Simulation summary

With rev-vdW-DF2, we obtain for CH3C(O)NC adsorbed on Ru(10-15) a shortest C–Ru bond length between adsorbate and surface of 2.06 Å, a shortest N–Ru bond length between adsorbate and surface of 2.29 Å, a shortest O–Ru bond length between adsorbate and surface of 2.10 Å, a largest C-N bond length inside the adsorbate of 1.40 Å, a C–C bond distance in the adsorbate of 1.49 Å and a C–H bond distance in the adsorbate of 1.10 Å.